DFT results

We ran r2SCAN+rVV10 on initially bare a-Al2O3 with 0.9 HBr adsorbed per nm² (1.11 nm² surface cell) (remark: a rebuilt layer, which a real surface needn't reach; from a provisional projection; one patch of a glass that a learned potential made) and found that its mean ICOHP for H-O pairs where the added H binds to 1 O is -9.24 eV and its average covalent bond order ICOBI between H and O for newly added H bonded to 1 O is 0.80.